Calculated properties

With DD-PBE0 on HSE06 geometries, we obtain for Ag_In in bixbyite In2O3 (#206) (charge +1, spin 1/2, on the In site with 6 O at a mean 2.18 Å, about Ci symmetry, nucleus: Ag with 6 O at 2.04 to 2.24 Å, part of the defect and with the most spin) (remark: transition-metal guests' couplings missed their lab check; the orbital term is left out, and may be large) an anisotropic ¹⁰⁷Ag hyperfine constant b (A_∥ = a + 2b) of -20.6 MHz.

With PBEsol on HSE06 geometries, we obtain for Ag on Ti's site in tetragonal SrTiO3 (I4/mcm) (charge 0, spin 1/2, about C1 symmetry, nucleus: Ag with 6 O at 1.97 to 2.11 Å, part of the defect and with the most spin) (remark: transition-metal guests' couplings missed their lab check; this charge is never the stable one; some of the distortion may be the host's own; the orbital term is left out, and may be large) an anisotropic ¹⁰⁷Ag hyperfine constant b (A_∥ = a + 2b) of -23.6 MHz.

With DD-PBE0 on HSE06 geometries, we obtain for the (Ag_Zn + V_O) complex in B4 ZnO (charge 0, spin 1/2, about Cs symmetry, nucleus: Ag with 3 O at 2.33 to 2.34 Å, part of the defect and with the most spin) (remark: transition-metal guests' couplings missed their lab check; this charge is never the stable one) an anisotropic ¹⁰⁷Ag hyperfine constant b (A_∥ = a + 2b) of -12.0 MHz.